First-principles data

Within r2SCAN+rVV10, the reaction C2H2N3* + H2 → triazole + H* at a full inhibitor layer of 1,2,4-triazole (bound by triazole + OH* → C2H2N3* + H2O; 3.4 per nm²) on amorphous SiO₂ with 4.1×10¹⁴ OH/cm² (A = 1.45 nm² per cell) (remark: this method missed its lab check on layers' densities and losses; one patch of a glass that a learned potential made; the slab has a lower form) is found to have an activation energy from the adsorbed state of 1.34 eV, an apparent barrier (transition state vs. separated reactants) of 1.24 eV, a ΔE_rxn (separated reactants → adsorbed products) of 0.03 eV, a reaction energy from the separated reactants to the separated products of 0.73 eV and a byproduct desorption energy, E_des of 0.70 eV. The reaction O-H* + BCl3 → O-BCl2* + HCl on amorphous HfO₂ with 6.7×10¹⁴ OH/cm² (A = 1.19 nm² per cell) was studied in r2SCAN+rVV10 (remark: this method missed its lab check on barriers; includes a surface proton's move; one patch of a glass that a learned potential made; the products lie above the transition state; the saddle covers only an earlier part of the step), where its activation energy from the adsorbed state equals 0.30 eV. The reaction Si-H + H2 → Si-H + H2 of one molecule with one Si-H bond in hydrogenated amorphous silicon carbide (SiC:H) with 42% H (modelled as Si40C44H60) (at the bond with the lowest transition state found) was studied in rev-vdW-DF2 on r2SCAN+rVV10 geometries (remark: barely checked against measurements; the glass is a bond-switching model; probably about 0.2 eV too low, to judge by coupled cluster on molecules), where its ΔE‡ relative to the molecule's lowest minimum beside the bond equals 2.27 eV. Within HSE06-D3(BJ)//r2SCAN+rVV10, the reaction Si-H* + SiMe3(NMe2) → Si-NMe2* + SiHMe3 (SiMe3(NMe2) = (dimethylamino)trimethylsilane) on H-passivated Si(110) with a single H bonded to every outermost Si atom (A = 1.25 nm² per cell) (remark: r2SCAN+rVV10 missed its lab check on barriers) is found to have an activation energy from the adsorbed state of 2.26 eV and an apparent barrier (transition state vs. separated reactants) of 1.74 eV.